DFT results

W2MoS3Se3 (space group Cm, no. 8), sheet, 2-layer stack by PBE+D3(BJ) -> nearest-neighbor distance averaged over all atoms 2.448 Å, thickness d from the bottommost to the topmost atom 9.717 Å, mean layer spacing 6.287 Å
PdAg3 (space group I4/mmm, no. 139) by DFT-PBE -> cell volume per atom 17.1 A^3/atom
Li3SbSe3 (space group R-3, no. 148) by DFT-PBEsol -> cell volume per atom 22.2 A^3/atom
Ti3MoSi2C6 (space group C2, no. 5), v_C[0] center (site 1 of 3), 36-atom supercell, referenced to the pure elements by DFT-r2SCAN -> formation enthalpy 1.50 eV
Cd2HgZnSe4 (space group P1) by DFT-HSE06 -> computed maximum gap around the Fermi energy 1.034 eV, computed HOMO-LUMO gap 1.034 eV
MgMnGe, (001) film, about 13 Å thick, with Cd for the outermost Mg by DFT-PBEsol -> largest local spin magnetic moment μ_spin 2.090 μB
CdZrN2 (space group R-3m, no. 166), S_N center, 1 of 14 replaced by DFT-PBEsol -> computed maximum gap around the Fermi energy 1.763 eV, computed HOMO-LUMO gap 0.000 eV
AlGa3N4 (space group P-43m) by DFT-r2SCAN -> static dielectric constant κ 9.4
ZrTiN2 (space group R-3m, no. 166), H_i[0] center, 32-atom host supercell by DFT-PBE -> N(E) within ~0.4 eV of E_F 0.367 states/eV per atom
CoNiSi4 (space group R-3m), (11-20) surface, 7.5 Å film by DFT-PBEsol -> N(E) within ~0.2 eV of E_F 0.382 states/eV per atom
Ga2Al3As3Sb2 (space group Cm, no. 8) by PET-OMAD-S (machine-learned potential) -> cell volume per atom 25.2 A^3/atom
BeFeCo2 (space group Fm-3m, no. 225) by DFT-PBEsol -> cell volume per atom 9.8 A^3/atom
rhombohedral ZnIn2S4 (space group R3m, no. 160), sheet, 1L by r²SCAN+D4 -> energy of cleavage 0.49 J m-2
Ga2AlP2As (space group Cm, no. 8) by DFT-PBEsol -> directionally averaged hole effective mass (harmonic mean) 0.216 m0, Voigt–Reuss–Hill shear modulus 47.40 GPa, Hill-averaged Young's modulus 118.8 GPa
rock-salt TiN (001) surface (space group Fm-3m, no. 225), t_film = 16.8 Å by vdW-DF (remark: doubtful: it includes the strain energy of another functional's geometry) -> γ_surf 1.26 J m-2
Al2Ga2PBi2Sb (space group C2) by PET-MAD-S 1.6 (machine-learned potential) -> formation energy -0.16 eV per atom
CaAgAs (11-20) surface (space group P6_3/mmc, no. 194), t_film = 8.8 Å by DFT-r2SCAN -> conduction band minimum below the vacuum level 3.54 eV
Pb6SeS5 (space group C2/m, no. 12) by DFT-HSE06 -> computed energy band gap 1.00 eV
Ru2Pt (space group Immm), (010) surface, 5.7 Å film by BLYP -> N(E) within ~0.2 eV of E_F 1.477 states/eV per atom
chalcopyrite MgGeP2 (110) surface, t_film = 6.2 Å by HSE06@PBE -> ionization potential (IP) 5.77 eV
Cd2SSe (10-10) surface (space group P6_3mc, no. 186), t_film = 3.7 Å by HSE06@PBE -> computed energy band gap 2.50 eV
TaVO5 (100) surface (space group Pmn2_1, no. 31), t_film = 7.5 Å by DFT-PBEsol -> computed direct band gap 1.976 eV
Cs2Pb2BrCl5 (space group I4/mmm, no. 139) by PET-MAD-S 1.6+D3(BJ) (machine-learned potential) -> cell volume per atom 36.8 A^3/atom
Mg3ZnO4 (110) surface (space group P4/mmm, no. 123), t_film = 8.5 Å by HSEsol -> ionization potential (IP) 5.81 eV
In2GaS3, sheet by PET-MAD-S 1.6+D3(BJ) (machine-learned potential) (remark: doubtful: the cell and its end members may not have kept one structure) -> ΔE_mix vs. isostructural 2D InS and 2D GaS 7.388 meV/atom
AgPtCu (space group P3m1, no. 156), Au_Pt center, 11.1% Au doping by DFT-PBE -> N(E) within ~0.4 eV of E_F 0.410 states/eV per atom
W2AlN (space group P63/mmc), (10-10) surface, 9.8 Å film by DFT-PBEsol -> electron work function 4.31 eV
HfMoN2 (space group P-6m2, no. 187) by DFT-PBEsol -> lowest q = 0 optical phonon frequency ν_opt (minus sign if imaginary) 119.3 cm⁻¹
orthorhombic CuTe, sheet, 1L by DFT (LDA) -> N(E) within ~0.2 eV of E_F 0.345 states/eV per atom
PtPdSe2S2 (space group P21/c), (001) surface, 11.3 Å film by DFT (LDA) -> nearest-neighbor distance averaged over all atoms 2.266 Å, geometric slab thickness excluding atomic radii 10.54 Å, minimum atomic pair distance r_min 2.108 Å
2H-CdI2 (space group P-3m1), sheet, 2 layers by PBE+D3(BJ) -> ionization potential (IP) 6.25 eV
Al5GaSb6 (010) surface (space group Cm, no. 8), t_film = 6.6 Å by DFT-PBE -> γ_surf 0.58 J m-2